ordered Hf0.5Zr0.5O2 [Pc], Y_Hf–Sr_Hf pair, polar orthorhombic phase, Hf and Zr in alternate (001) planes, charge 0, spin 1/2, about C1 symmetry, nucleus: Hf with 7 O at 1.96 to 2.25 Å, 3.14 Å from the atom with the most spin by DD-PBE0 on HSE06 geometries (remark: a lower, rearranged state exists) => atomic spin population (Voronoi partitioning) -0.004 electrons